Computed values

(101) tetragonal Ag-In compound AgIn8 surface (space group No. 139), 8.2 Å film by r²SCAN => mean NN distance 2.955 angstrom, film thickness (nucleus to nucleus) 6.287 angstrom, min. internuclear distance 2.924 angstrom
monoclinic RbCrSnSe4 (rubidium chromium tin selenide) (space group No. 6), In on the Sn site, 1 in 4 by r2SCAN+rVV10 => calculated energy separation between the highest filled and lowest empty states 0.000 eV
tetragonal Al2Se2Te (space group No. 109), As on the Se site, 1 in 16 by r2SCAN+D4 => net spin magnetization integrated over the cell 1 μB, largest local magnetic moment (spin contribution) 0.349 μB
tetragonal SrS3 (strontium trisulfide) (space group No. 113), (100)-oriented surface, 13.3 Å film by PBEsol => E_vac − E_VBM 5.30 eV
trigonal MgZn2O3 (magnesium zinc oxide) (space group No. 164), (10-10)-oriented surface, 7.8 Å film by r²SCAN => electron affinity (EA) 4.92 eV
NiCuTe (nickel copper telluride), (001)-cut slab, about 12 Å thick (on the ordered crystal's own axes), with Mn for the outermost Cu by r²SCAN => DOS near E_F (about ±0.2 eV) 0.417 states/eV per atom, spin polarization near the Fermi level 7.78 %, largest local magnetic moment (spin contribution) 4.115 μB
tetragonal Sr-Au-Ag-Sn compound Sr2Au4AgSn3 (space group No. 115), neutral Au-site vacancy (site 1 of 3), 30-atom cell by OFR2 => DOS near E_F (about ±0.4 eV) 0.411 states/eV per atom
SmPdP (space group P63/mmc), (11-20) surface, 8.3 Å film by PBEsol => DOS near E_F (about ±0.2 eV) 2.942 states/eV per atom, spin polarization near the Fermi level 87.69 %, largest local magnetic moment (spin contribution) 5.501 μB
tetragonal ordered Mg7In0.5Ga0.5 (space group No. 123) by optB88-vdW (remark: doubtful) => DOS near E_F (about ±0.4 eV) 0.361 states/eV per atom
monoclinic ordered MoSSe0.5Te0.5 (space group No. 6), two-dimensional (2D) nanosheet, 3 layers by r2SCAN+D3(BJ) => cleavage energy 0.50 J m⁻²
tetragonal Sc-Zr-Pd compound Sc3ZrPd12 (space group No. 123), neutral Pd-site vacancy (site 4 of 5), 32-atom cell by PBEsol => DOS near E_F (about ±0.4 eV) 0.529 states/eV per atom
tetragonal Fe2TlSe2 (iron thallium selenide) (space group No. 139), Zn on the Fe site, 1 in 10 by MGGAC => net spin magnetization integrated over the cell 31 μB, largest local magnetic moment (spin contribution) 3.249 μB
triclinic HgHI (space group No. 1), two-dimensional (2D) nanosheet, 1 layer by rev-vdW-DF2 => E_vac − E_VBM 6.33 eV
(100) tetragonal Mg-Zn compound Mg5Zn4 surface (space group No. 139), 13.1 Å film by r²SCAN => DOS near E_F (about ±0.2 eV) 0.384 states/eV per atom
Sr3In2Sn2 (space group Immm) by PET-MAD-S 1.6 (machine-learned potential) => lowest ω_opt(Γ) (< 0 if imaginary) 39.36 1/cm
tetragonal MgPt5P (magnesium platinum phosphide) (space group No. 123), Se on the P site, 1 in 4 by AM05 => DOS near E_F (about ±0.4 eV) 0.388 states/eV per atom